Calculated properties

an extra Ru atom in amorphous Ta75Si25 (relaxed from the largest voids, mean over sites) was studied in PBEsol on r2SCAN geometries (remark: the same calculation in r2SCAN missed its lab check; a learned potential made the glass; some hops don't start from their lowest state; single hops understate the barrier to diffusion), where its barrier of the easiest single hop equals 0.99 eV and its solution energy at the easiest hop's saddle (against bulk Ru) equals 1.33 eV.

interstitially incorporated Re in amorphous Ti37Al27C36 (initial guess: largest voids, structure relaxed, mean across sites) was studied in PBEsol on r2SCAN geometries (remark: the same calculation in r2SCAN missed its lab check; a learned potential made the glass; single hops understate the barrier to diffusion), where its barrier of the easiest single hop equals 1.35 eV and its solution energy at the easiest hop's saddle (against bulk Re) equals 1.27 eV.

interstitially incorporated Ag in amorphous TaB2 (initial guess: largest voids, structure relaxed, mean across sites) was studied in PBEsol on r2SCAN geometries (remark: the same calculation in r2SCAN missed its lab check; a learned potential made the glass; other atoms move most in some hops; single hops understate the barrier to diffusion), where its barrier of the easiest single hop equals 2.22 eV and its solution energy at the easiest hop's saddle (against bulk Ag) equals 4.72 eV.

Within PBEsol on r2SCAN geometries, interstitially incorporated Sn in amorphous Ti37Al27C36 (initial guess: largest voids, structure relaxed, mean across sites) (remark: the same calculation in r2SCAN missed its lab check; a learned potential made the glass; other atoms move most in some hops; some hops don't start from their lowest state; single hops understate the barrier to diffusion) is found to have a barrier of the easiest single hop of 1.22 eV and a solution energy at the easiest hop's saddle (against bulk Sn) of 2.33 eV.

an extra Ru atom in amorphous W50Si20N30 (relaxed from the largest voids, mean over sites) was studied in PBEsol on r2SCAN geometries (remark: the same calculation in r2SCAN missed its lab check; a learned potential made the glass; single hops understate the barrier to diffusion), where its barrier of the easiest single hop equals 1.43 eV and its solution energy at the easiest hop's saddle (against bulk Ru) equals 1.56 eV.

interstitially incorporated Pd in amorphous Ta2N (initial guess: largest voids, structure relaxed, mean across sites) was studied in RPBE on r2SCAN geometries (remark: the same calculation in r2SCAN missed its lab check; a learned potential made the glass; other atoms move most in some hops; the glass settled further at some sites; single hops understate the barrier to diffusion), where its barrier of the easiest single hop equals 1.55 eV and its solution energy at the easiest hop's saddle (against bulk Pd) equals 1.13 eV.

interstitially incorporated Ru in amorphous Ta39Al14N47 (initial guess: largest voids, structure relaxed, mean across sites) was studied in RPBE on r2SCAN geometries (remark: the same calculation in r2SCAN missed its lab check; a learned potential made the glass; single hops understate the barrier to diffusion), where its barrier of the easiest single hop equals 1.09 eV and its solution energy at the easiest hop's saddle (against bulk Ru) equals 2.70 eV.

interstitially incorporated Al in amorphous W39Si23N38 (initial guess: largest voids, structure relaxed, mean across sites) was studied in r2SCAN meta-GGA (remark: this method missed its lab check; a learned potential made the glass; the glass settled further at some sites; single hops understate the barrier to diffusion), where its barrier of the easiest single hop equals 1.31 eV and its solution energy at the easiest hop's saddle (against bulk Al) equals 0.46 eV.

Within RPBE on r2SCAN geometries, an extra Rh atom in amorphous Zr41Si11N48 (relaxed from the largest voids, mean over sites) (remark: the same calculation in r2SCAN missed its lab check; a learned potential made the glass; single hops understate the barrier to diffusion) is found to have a barrier of the easiest single hop of 1.01 eV and a solution energy at the easiest hop's saddle (against bulk Rh) of 0.97 eV.

Within r2SCAN meta-GGA, interstitially incorporated Ta in amorphous TiSi (initial guess: largest voids, structure relaxed, mean across sites) (remark: this method missed its lab check; a learned potential made the glass; single hops understate the barrier to diffusion) is found to have a barrier of the easiest single hop of 1.40 eV and a solution energy at the easiest hop's saddle (against bulk Ta) of 1.20 eV.

interstitially incorporated W in amorphous NbN (initial guess: largest voids, structure relaxed, mean across sites) was studied in r2SCAN meta-GGA (remark: this method missed its lab check; a learned potential made the glass; the glass settled further at some sites; some hops don't start from their lowest state; single hops understate the barrier to diffusion), where its barrier of the easiest single hop equals 1.89 eV and its solution energy at the easiest hop's saddle (against bulk W) equals 3.29 eV.

interstitially incorporated Rh in amorphous W4N (initial guess: largest voids, structure relaxed, mean across sites) was studied in r2SCAN meta-GGA (remark: this method missed its lab check; a learned potential made the glass; single hops understate the barrier to diffusion), where its barrier of the easiest single hop equals 1.98 eV and its solution energy at the easiest hop's saddle (against bulk Rh) equals 2.36 eV.

Within PBEsol on r2SCAN geometries, interstitially incorporated P in amorphous WN (initial guess: largest voids, structure relaxed, mean across sites) (remark: the same calculation in r2SCAN missed its lab check; a learned potential made the glass; the glass settled further at some sites; some hops don't start from their lowest state; other atoms move most in some hops; single hops understate the barrier to diffusion) is found to have a barrier of the easiest single hop of 1.41 eV and a solution energy at the easiest hop's saddle (against bulk P) of 1.75 eV.

Within PBEsol on r2SCAN geometries, interstitially incorporated Ta in amorphous WSi2 (initial guess: largest voids, structure relaxed, mean across sites) (remark: the same calculation in r2SCAN missed its lab check; a learned potential made the glass; single hops understate the barrier to diffusion) is found to have a barrier of the easiest single hop of 1.56 eV and a solution energy at the easiest hop's saddle (against bulk Ta) of 1.01 eV.

Within RPBE on r2SCAN geometries, interstitially incorporated Ga in amorphous Ta4N5 (initial guess: largest voids, structure relaxed, mean across sites) (remark: the same calculation in r2SCAN missed its lab check; a learned potential made the glass; the glass settled further at some sites; some hops end in hardly any well; other atoms move most in some hops; some hops don't start from their lowest state; single hops understate the barrier to diffusion) is found to have a barrier of the easiest single hop of 1.05 eV and a solution energy at the easiest hop's saddle (against bulk Ga) of 2.41 eV.

Within RPBE on r2SCAN geometries, an extra Mo atom in amorphous Ni60Nb40 (relaxed from the largest voids, mean over sites) (remark: the same calculation in r2SCAN missed its lab check; a learned potential made the glass; some hops end in hardly any well; single hops understate the barrier to diffusion) is found to have a barrier of the easiest single hop of 1.48 eV.